Calculated properties

PBEsol on HSE06 geometries predicts that a ruthenium substitutional on zirconium (Ru_Zr) in monoclinic zirconium oxide (charge 0, spin 1, about C1 symmetry, nucleus: Zr with 7 O at 2.06 to 2.30 Å, 3.34 Å from the atom with the most spin) (remark: hardly checked against measurements for such a metal; the isotropic part lacks core polarization) has a ⁹¹Zr dipolar hyperfine term T (A∥ = a_iso + 2T) of -0.85 MHz.